Simulation summary

LaScHfO₅ [Pnnm, orthorhombic] by r2SCAN meta-GGA -> energy of formation -3.63 eV/atom
TbFeO₃ [R3c, rhombohedral] by r2SCAN meta-GGA -> largest altermagnetic splitting 0.13 eV, mean altermagnetic splitting 0.025 eV, lead of the best altermagnetic order over the best other 84.9 meV per magnetic atom
Li₁₉Sc₄RhGa₈ [F4̄3m, cubic] by r2SCAN meta-GGA -> energy of formation -0.29 eV/atom
Ag₂ZnPtS₄ [P2₁/c, monoclinic] by r2SCAN+rVV10 -> density 6.83 g/cm³, cohesive energy 3.62 eV/atom
V₆OsSi [Pm3̄, cubic] by r2SCAN meta-GGA -> density 8.28 g/cm³, cohesive energy 5.54 eV/atom, states at Fermi level 0.717 per eV per atom
Ge₃As₂Se₃ [R3m, rhombohedral] by r2SCAN+rVV10 -> calculated band gap 0.00 eV
CuIrO₃ [P2/m, monoclinic] by r2SCAN meta-GGA -> calculated band gap 0.00 eV
Co₂TiIn [Fm3̄m, cubic], double counting: fixed, bands: pbesol, kelvin: 600 by PBEsol+DMFT at 600 K with a fixed double counting, paramagnetic -> paramagnet's gap by DMFT 0.0 eV, mass enhancement by DMFT 1.99, electronic heat capacity coefficient γ by DMFT, per formula unit 29.9 mJ/(mol K²), paramagnet's largest lasting local moment along one axis by DMFT 0.49 μB, largest instantaneous local moment along one axis by DMFT 1.60 μB
W₃TcSi₈ [P4/mmm, tetragonal] by r2SCAN meta-GGA -> energy of formation -0.34 eV/atom
YSc₃O₆ [R3, rhombohedral] by DFT (PBEsol) -> density 4.39 g/cm³, energy above competing phases 49 meV/atom
Fe₅Co₄Sn [R3̄m, rhombohedral] by r2SCAN meta-GGA -> volume 12.1 Å³/atom
Cu₂O₃ (111) [Fdd2, orthorhombic] by r2SCAN meta-GGA (remark: may be polar) -> surface energy 0.84 J/m2